Task: estimate the DFT-PBEsol result for the CsNa2H2F (010) surface (Immm) (film 11.5 angstroms in thickness).
Answer: specific surface energy 0.22 J m⁻²

Q: What does WC give for Cl substituting for S in Ag3VSSe3 (R3m) (1 in 4)?
A: The substitution energy E_sub is 0.08 eV.

Task: estimate the DFT (r2SCAN) result for the UMoC2 (001) surface (Pnma) (film 5.5 angstroms in thickness).
Answer: work function φ 4.81 eV

Task: estimate the DFT-PBEsol result for a (100)-oriented film of GaSb (roughly 14 Å in thickness, outermost Sb sites occupied by P) (remark: doubtful).
Answer: work function φ 4.49 eV

Q: What does DFT-PBEsol give for the (11-20) surface of corundum-type Ti2O3 (R-3c) (5.0 Å film)?
A: The electronic density of states near the Fermi level (within about 0.2 eV) is 0.536 states/eV per atom.

Task: estimate the DFT (r2SCAN) result for Ti4TaCo3 (P4/mmm).
Answer: electronic density of states near the Fermi level (within about 0.4 eV) 1.050 states/eV per atom

Q: What does hybrid DFT (HSE06) give for In2SnSiO6 (P31m)?
A: The ρ is 5.099 g/cm3, the mean distance to the closest neighbouring atom is 1.877 angstrom, the unit-cell parameter a is 5.343 angstrom, the unit-cell edge length c is 6.223 angstrom, the mean Si–neighbor distance (3 nearest neighbors) is 1.635 angstrom and the mean Sn–neighbor distance (3 nearest neighbors) is 2.002 angstrom.

Task: estimate the hybrid DFT (HSE06) result for the FeAu4 (001) surface (I4/mmm) (film 9.9 angstroms in thickness).
Answer: electronic density of states near the Fermi level (within about 0.2 eV) 0.224 states/eV per atom, spin polarisation of the electronic states near the Fermi level -10.85 % and largest local magnetic moment (spin contribution) 3.439 Bohr magnetons

Q: What does BEEF-vdW give for the point defect V_Ga⁰ (site 1 of 3) in Y2CoNi3Ga4 (P-4m2) (30-atom simulation cell)?
A: The electronic density of states near the Fermi level (within about 0.4 eV) is 0.676 states/eV per atom.

Task: estimate the r2SCAN+rVV10 result for SnSe (P21/m).
Answer: formation energy from the elements -0.46 eV/atom
Experimentally, SnSe (Pnma) has a formation enthalpy of -88.6 kJ/mol.

Q: What does DD-RSH-CAM give for SrGa2O4 (Ama2)?
A: The computed widest band gap in the vicinity of the Fermi level is 6.535 eV and the computed electronic gap between occupied and empty levels is 6.535 eV.
In the lab, SrGa2O4 (phase not stated) shows an optical gap of 4.7 eV (optical absorption).

Q: What does revM06 give for the point defect V_Si⁰ (site 1 of 3) in ordered Si0.5Ge0.5 (P63mc) (36-atom simulation cell) (remark: doubtful: the moment doesn't fit the electron count, so bands are partly filled on this k-mesh)?
A: The computed electronic gap between occupied and empty levels is 0.000 eV, the net spin magnetization integrated over the cell is 1 Bohr magnetons and the largest local magnetic moment (spin contribution) is 0.243 Bohr magnetons.

Task: estimate the WC result for Li2SrPH (Cmcm).
Answer: volume per atom 16.0 Å³/atom

Task: estimate the SevenNet-0 (machine-learned potential) result for F substituting for Cl (2-fold site) in H8CdCuO4Cl4 (P-1) (1 in 12).
Answer: substitution energy E_sub -1.29 eV

Task: estimate the DFT (r2SCAN) result for the point defect Sc_In⁰ in ordered Sc0.5In0.5N (C2/c) (32-atom cell, chemical potentials of the pure elements).
Answer: formation energy -4.56 eV

Q: What does DFT (r2SCAN) give for HfWNbC3 (P3m1)?
A: The unit-cell parameter a is 3.177 angstrom and the unit-cell edge length c is 7.740 angstrom.

Q: What does DFT (r2SCAN) give for Ba2CdH6 (I4/mmm)?
A: The unit-cell parameter a is 4.231 angstrom and the unit-cell edge length c is 14.95 angstrom.

Q: What does DFT-PBEsol give for the BaAgGaGe2 (100) surface (I-4m2) (film 4.6 angstroms in thickness)?
A: The work function φ is 3.38 eV.

Task: estimate the DFT (r2SCAN) result for the point defect Pt_Ir⁰ in Y2IrPt3Al4 (P-4m2) (40-atom simulation cell).
Answer: average outward displacement of the defect's nearest neighbors 0.026 angstrom and displacement d_max of the most displaced host atom 0.044 angstrom

Task: estimate the r2SCAN+rVV10 result for LuAu3 (Pmmn).
Answer: electronic density of states near the Fermi level (within about 0.2 eV) 0.314 states/eV per atom

Task: estimate the DFT (r2SCAN) result for the point defect Ni_Zn (site 1 of 3) in Sr2Pt3Zn4In (C222) (1 out of 12).
Answer: unit-cell parameter a 5.920 angstrom, b-axis length 5.966 angstrom, unit-cell edge length c 11.37 angstrom, average bond length at the dopant site (4 nearest neighbors) 2.548 angstrom and volume change per atom -0.875 %

Q: What does DFT (r2SCAN) give for the point defect Ta_Ca in davemaoite (CaSiO3) (Pm-3m) (1 out of 8) (remark: doubtful: the cell's symmetry or starting geometry may have kept it from a lower structure)?
A: The average bond length at the dopant site (12 nearest neighbors) is 2.536 angstrom.

Q: What does r2SCAN+rVV10 give for the point defect Ru_Co⁰ (next to 9 Co and 3 Ru) in RuCo2Ni (P3m1) (36-atom simulation cell)?
A: The electronic density of states near the Fermi level (within about 0.4 eV) is 1.032 states/eV per atom, the spin polarisation of the electronic states near the Fermi level is -28.43 %, the net spin magnetization integrated over the cell is 37.25 Bohr magnetons and the largest local magnetic moment (spin contribution) is 1.994 Bohr magnetons.

Q: What does SevenNet-l3i5 (machine-learned potential) give for Rb2AcOsO6 (Fm-3m)?
A: The volume per atom is 16.9 Å³/atom.